crystal, symmetry, system, theory, remark, result, lab value
Hf2 Mo1 Si4 Ti1, Pm, -1% biaxial strain in the (001) plane, WC, -, D(E) averaged from about 0.2 eV below to about 0.2 eV above E_F 0.508 states/eV per atom, -
anatase-type ZrO2, -, -, DFT (LDA), -, compression modulus 193 GPa, "ZrO2 (ZrO2 type, 7-coordinated, P21/c): bulk modulus = 210 GPa"
Ba1 Hf2 O6 Pb1, P4/mmm, +2.25% shear strain between [110] and [001], DFT (LDA), -, effective mass of electrons 0.85 m0, -
La1 O12 Sr3 Ta3, R3m, -, DFT-PBEsol, -, calculated smallest valence-to-conduction band gap at the same k-point 3.214 eV, -
Mo4 S1 Se6 Te1, Pm, -, SevenNet-l3i5+D3(BJ) (machine-learned potential), -, polycrystalline shear modulus in the Voigt-Reuss-Hill approximation 17.74 GPa; Young's modulus E in the Hill approximation 47.29 GPa; Poisson's ratio (Hill) 0.333, -
Fe2Co3Ni3, P4mm, -, SevenNet-0 (machine-learned potential), without LO-TO splitting, highest phonon wavenumber at q = 0 (without LO–TO splitting) 251 cm⁻¹, -
WZ InAs, -, -2% biaxial strain in the (0001) plane, DFT-PBEsol, -, wavenumber of the lowest-lying optical phonon at the Brillouin zone centre (negative if imaginary) 38.05 cm⁻¹, -
C1 Hf1 N2 Ti2, P3m1, -, SCAN, -, D(E) averaged from about 0.2 eV below to about 0.2 eV above E_F 0.355 states/eV per atom, -
CuAu-ordered Ga2AsSb, P-4m2, +2.4% biaxial strain in the (001) plane, DFT (LDA), -, total energy per atom referenced to zero strain 8.268 meV per atom; average in-plane stress (σ_xx + σ_yy)/2 (tensile > 0) 2.178 GPa, -
Ge1 Sn2 Te3, P-3m1, -, DFT-r2SCAN, doubtful: it includes the strain energy of another functional's geometry, ΔE_f -0.16 eV per atom, -
Hf1 O4 Si1, F-43m, +1% biaxial strain in the (111) plane, DFT (LDA), doubtful, harmonic average of the effective mass of holes over crystal directions 1.929 m0, -
WMoPt2, Pmm2, -, DFT (LDA), -, D(E) averaged from about 0.2 eV below to about 0.2 eV above E_F 0.687 states/eV per atom; average Fermi velocity 3.738 10⁵ m/s, -